r2SCAN predicts that ordered Sr0.8Ca0.2O in I4/m, no. 87 has a formation energy from the elements of -3.00 eV atom⁻¹.

r²SCAN+rVV10 gives AuBi7Ge8Te20 in Cm, no. 8 a formation energy from the elements of -0.12 eV atom⁻¹.

r2SCAN predicts that CoZr2P in P21/m, no. 11 has a formation energy from the elements of -0.96 eV atom⁻¹.

r2SCAN predicts that Zr8Ge7OsO32 in C2 has a formation energy from the elements of -2.71 eV atom⁻¹.